At the DFT-r2SCAN level, Ag2GeTe3 in Cmc21 (remark: doubtful: the gap is so narrow that the bands may be inverted) shows an effective mass of electrons of 0.06 mₑ.
At the PBEsol+DMFT level, BaLaCuO4 (barium lanthanum copper oxide) in I4mm ((001) in-plane biaxial strain of +3%, no out-of-plane cell relaxation) shows a largest persistent d-electron local moment in the paramagnet of 0.167 μ_B, a largest instantaneous d-shell magnetic moment of 0.936 μ_B and an effective mass enhancement of 1.384.
According to DFT-PBEsol, Zr2Pt2GaSb (zirconium platinum gallium antimonide) in I-42d (remark: doubtful) has an average electronic part of the relative permittivity of 17.63 and a polarization-averaged long-wavelength refractive index of 4.199.
At the rigid-ion Morse (force field) level, Ba2SrZr3O9 in P3m1 (remark: doubtful) shows a lowest zone-centre optic mode frequency (negative when imaginary) of 81.10 1/cm.
At the DFT-HSE06 level, perovskite Ti3AlC (+2.25% [110] uniaxial strain, lateral dimensions fixed) shows an electronic density of states near the Fermi level (within about 0.2 eV) of 0.450 states/eV per atom, an elastic strain energy of 6.807 meV atom⁻¹ and a uniaxial tensile stress (negative in compression) of 6.589 GPa.
According to LAK, ordered CaHf0.5Zr0.5Sb2 in P2/m has an electronic density of states near the Fermi level (within about 0.4 eV) of 0.209 states/eV per atom.
According to G0W0+BSE, calcium hexafluoroplumbate(IV) in Fm-3m (external pressure of 6 GPa) has a lowest direct exciton binding energy of 3.034 eV, a spectral position of the lowest-energy bright exciton of 5.702 eV and a refractive index at 589 nm including excitonic effects of 1.450.
According to HSE12, ordered ScRhTe0.25S0.75 in P-43m has a calculated bandgap of 0.57 eV.
According to r2SCAN+SOC, MgRu2B2 (magnesium ruthenium boride) in P4/mbm has an electronic density of states near the Fermi level (within about 0.2 eV) of 0.380 states/eV per atom.
At the HSE12s level, NiPdZn2As2 in P-4m2 shows a volume per atom of 16.1 Å3/atom.
At the DFT (LDA) level, hexagonal dilithium peroxide (under biaxial strain of +0.8% in the (0001) plane) shows an elastic strain energy of 0.719 meV atom⁻¹ and a ⟨σ_∥⟩ (tension positive) of 1.810 GPa.
According to PET-MAD-S 1.6 (machine-learned potential), RbTlPb2Cl6 (rubidium thallium lead chloride) in R3 has a ΔE_f of -1.54 eV per atom.
At the DFT-PBEsol level, HfIn6 in Fm-3m (remark: without LO-TO splitting) shows an ω_max(Γ) of 164 1/cm.
At the SevenNet-0 (machine-learned potential) level, BaPdTe (barium palladium telluride) in Cmcm shows a volume per atom of 30.1 Å3/atom.
According to vdW-DF3-opt1, antifluorite magnesium methanide ((001) in-plane biaxial strain of +3%, no out-of-plane cell relaxation) (remark: without LO-TO splitting) has an ω_max(Γ) of 380 1/cm.
At the DFT-HSE06 level, the W-Fe compound W3Fe in Fm-3m (remark: not the ground state) shows a volume per atom of 15.1 Å3/atom.
At the HSE12s level, HgInPTe in R3m (under biaxial strain of +3% in the (10-10) plane) shows an elastic strain energy of 16.00 meV atom⁻¹ and a ⟨σ_∥⟩ (tension positive) of 2.793 GPa.
At the DFT-r2SCAN level, In3Ga2AsSb4 in Imm2 shows a ΔE_f of -0.25 eV per atom.
At the PET-OMat-S (machine-learned potential) level, the Au-Ga compound Au4Ga3 in I4/mmm shows a volume per atom of 18.0 Å3/atom.
At the DFT-PBEsol level, PbHgSeTe in P3m1 (on the lattice of CdHgSeTe) (remark: doubtful: a control may not isolate what it is meant to, or may not be quite as described; without LO-TO splitting) shows an ω_max(Γ) of 177 1/cm.
At the r2SCAN+D3(BJ) level, palladium(IV) oxide in P63mc (under biaxial strain of +1.5% in the (0001) plane) shows a strain component in the direction normal to (0001) of -1.970 %.
At the DFT (LDA) level, PdCu2In in P4/mmm shows a volume per atom of 13.8 Å3/atom.
At the DFT-r2SCAN level, Ta3Sb2 (tantalum antimonide) in R-3m (using the Sc3Sb2 cell parameters) (remark: without LO-TO splitting) shows an ω_max(Γ) of 163 1/cm.
At the DFT-HSE06 level, germanium ditelluride in Pbcn shows a volume per atom of 30.7 Å3/atom.